Calculated properties

We ran DFT-LDA on Y2La2Si3 (P-6m2) (under 1.5 GPa) and found that its average volume per atom is 28.9 Å3/atom.
We ran hybrid DFT (HSE06) on beta-gallium nitride (uniaxial [001] strain of +1.6%) and found that its computed minimum direct energy gap is 2.716 eV. In the lab, unstrained GaN (zincblende, F-43m) shows a band gap of 3.3 eV (0 K).
We ran PET-OMat-S (machine-learned potential) on Al2InP2As (P3m1) (remark: without LO-TO splitting) and found that its highest optical phonon frequency at Γ is 425 1/cm.
We ran Stillinger-Weber (force field) on Zn3CdS4 (P3m1) and found that its frequency of the lowest Γ-point optical mode (negative values denote imaginary frequencies) is 58.22 1/cm.